First-principles data

1. Sc₂CuIn₃ in P3m1: DFT-r2SCAN near-Fermi-level density of states (DOS, window half-width ≈ 0.2 eV) 0.219 states/eV per atom, G_H 44.15 GPa, aggregate Young's modulus Y (VRH) 110.6 GPa, second-order elastic constant C11 143.4 GPa, second-order elastic constant C12 66.22 GPa, second-order elastic constant C13 39.55 GPa
2. 2H-TaTe2 in P63/mmc: optB88-vdW near-Fermi-level density of states (DOS, window half-width ≈ 0.2 eV) 0.992 states/eV per atom, E − E_1T -1.95 meV/atom
3. Ta₂Cu in Fmmm: vdW-DF-cx near-Fermi-level density of states (DOS, window half-width ≈ 0.2 eV) 0.703 states/eV per atom, average Fermi velocity 4.963 10⁵ m/s
4. HfZrB₄ in P6/mmm: HISS near-Fermi-level density of states (DOS, window half-width ≈ 0.2 eV) 0.088 states/eV per atom
5. UAsTe in P4/nmm, biaxially strained by +3% in the (001) plane: HISS (remark: doubtful: the run may have ended in a false, metastable or unconverged electronic or spin state) near-Fermi-level density of states (DOS, window half-width ≈ 0.2 eV) 0.270 states/eV per atom, spin polarisation in the vicinity of the Fermi level 41.92 %, max. atomic spin moment m_s 2.055 Bohr magnetons, E_strain 42.18 meV/atom, mean in-plane stress σ_∥ (positive = tensile) 3.823 GPa [experiment: unstrained UAsTe (I4/mmm): ordered moment = 1.29 μB (for U, neutron diffraction)]
6. AuAg₂S₂ in I4/mmm: r2SCAN+D3(BJ) near-Fermi-level density of states (DOS, window half-width ≈ 0.2 eV) 0.200 states/eV per atom
7. Hf₂NbAl in Cmcm, -3% axial strain along [001] at fixed cross-section: TASK near-Fermi-level density of states (DOS, window half-width ≈ 0.2 eV) 0.687 states/eV per atom
8. CaLaIn4 in F-43m: mBEEF near-Fermi-level density of states (DOS, window half-width ≈ 0.2 eV) 0.658 states/eV per atom
9. IrCo₂Cu₂Al₅ in C2/m: TM near-Fermi-level density of states (DOS, window half-width ≈ 0.2 eV) 0.480 states/eV per atom
10. Pd₆BBi₂ in Fm3̄m: rev-vdW-DF2 near-Fermi-level density of states (DOS, window half-width ≈ 0.2 eV) 0.522 states/eV per atom
11. LuFe₂CoC in P4/mmm, at the lattice parameters of ScFe₂CoC: r2SCAN+rVV10 near-Fermi-level density of states (DOS, window half-width ≈ 0.2 eV) 0.930 states/eV per atom, spin polarisation in the vicinity of the Fermi level -37.50 %, max. atomic spin moment m_s 2.049 Bohr magnetons
12. Sc₄AgNi₂Cd in R3̄m: r2SCAN+rVV10 near-Fermi-level density of states (DOS, window half-width ≈ 0.2 eV) 0.676 states/eV per atom
13. Ru5Pt4 in I4/mmm, +3% uniaxial strain along [110], other dimensions held: DFT-r2SCAN near-Fermi-level density of states (DOS, window half-width ≈ 0.2 eV) 0.890 states/eV per atom, E_strain 18.33 meV/atom, σ_uniaxial (tensile > 0) 13.20 GPa
14. TaCu in Cmcm: DFT-HSE06 near-Fermi-level density of states (DOS, window half-width ≈ 0.2 eV) 0.528 states/eV per atom, average Fermi velocity 4.394 10⁵ m/s, G_H 47.40 GPa, aggregate Young's modulus Y (VRH) 130.2 GPa, Poisson's ratio (Voigt–Reuss–Hill average) 0.373, polycrystalline longitudinal sound velocity 4.163 km s⁻¹
15. Rh₂Pd₂SbAs in P4mm, +2% axial strain along [110] at fixed cross-section: r2SCAN+SOC near-Fermi-level density of states (DOS, window half-width ≈ 0.2 eV) 0.154 states/eV per atom
16. PtPdNi₂SiGe₃ in Pm, -2.4% uniaxial strain parallel to [001]: optB88-vdW near-Fermi-level density of states (DOS, window half-width ≈ 0.2 eV) 0.332 states/eV per atom, E_strain 2.952 meV/atom, σ_uniaxial (tensile > 0) -2.723 GPa
17. TiRe₂S₄Se₂ in P3m1, at p = 2 GPa: DFT (LDA) near-Fermi-level density of states (DOS, window half-width ≈ 0.2 eV) 0.622 states/eV per atom
18. La₃ScPt₄ in P4/mmm: LDA (VWN) (remark: doubtful) near-Fermi-level density of states (DOS, window half-width ≈ 0.2 eV) 0.750 states/eV per atom
19. Ba6MgAg in I4/mmm: MS-B86bl near-Fermi-level density of states (DOS, window half-width ≈ 0.2 eV) 1.234 states/eV per atom
20. SrMoPO2 in P4/mmm: DFT-HSE06 near-Fermi-level density of states (DOS, window half-width ≈ 0.2 eV) 0.197 states/eV per atom
21. Na₂PdNiH₆ in P3̄m1: TPSS near-Fermi-level density of states (DOS, window half-width ≈ 0.2 eV) 0.126 states/eV per atom
22. WPtNi₂Al₄ in R3m, +0.75% uniaxial strain parallel to [112̄0]: r2SCAN+rVV10 near-Fermi-level density of states (DOS, window half-width ≈ 0.2 eV) 0.517 states/eV per atom, E_strain 0.376 meV/atom, σ_uniaxial (tensile > 0) 1.220 GPa
23. full-Heusler FeCo₂Ge, biaxially strained by -1% in the (001) plane: PBEsol+SOC (remark: doubtful: the average over energy may be far from the value at the Fermi level itself, and can even change the other way) near-Fermi-level density of states (DOS, window half-width ≈ 0.2 eV) 1.092 states/eV per atom
24. HfVAl2N2 in Amm2: optB86b-vdW near-Fermi-level density of states (DOS, window half-width ≈ 0.2 eV) 0.576 states/eV per atom
25. NiPtAl2 in P4/mmm: DFT-r2SCAN near-Fermi-level density of states (DOS, window half-width ≈ 0.2 eV) 0.401 states/eV per atom, average Fermi velocity 6.790 10⁵ m/s
26. L12 ZrIr₃: DFT (LDA) near-Fermi-level density of states (DOS, window half-width ≈ 0.2 eV) 0.703 states/eV per atom, average Fermi velocity 5.176 10⁵ m/s
27. CaPt4Ag in F-43m: MN15-L (remark: doubtful) near-Fermi-level density of states (DOS, window half-width ≈ 0.2 eV) 0.485 states/eV per atom
28. Ti₅In₃ in Cmmm: DFT-PBEsol near-Fermi-level density of states (DOS, window half-width ≈ 0.2 eV) 1.215 states/eV per atom, G_H 46.93 GPa, aggregate Young's modulus Y (VRH) 123.3 GPa, Poisson's ratio (Voigt–Reuss–Hill average) 0.314, polycrystalline longitudinal sound velocity 5.076 km s⁻¹, polycrystalline shear wave velocity 2.643 km s⁻¹
29. Cr₂Rh₃ in I4/mmm: DFT-PBEsol near-Fermi-level density of states (DOS, window half-width ≈ 0.2 eV) 0.974 states/eV per atom
30. Sc₄CdCu₂Zn in R3̄m: DFT-r2SCAN near-Fermi-level density of states (DOS, window half-width ≈ 0.2 eV) 0.713 states/eV per atom
31. CoIn₄ in Im3̄m: DFT-PBEsol near-Fermi-level density of states (DOS, window half-width ≈ 0.2 eV) 0.894 states/eV per atom, max. atomic spin moment m_s 0.000 Bohr magnetons, spin polarisation in the vicinity of the Fermi level -25.36 %
32. MoCu3 in Pm-3n: DFT-r2SCAN near-Fermi-level density of states (DOS, window half-width ≈ 0.2 eV) 0.282 states/eV per atom, spin polarisation in the vicinity of the Fermi level 60.36 %, max. atomic spin moment m_s 2.256 Bohr magnetons, ΔE relative to Pmmn 154.4 meV/atom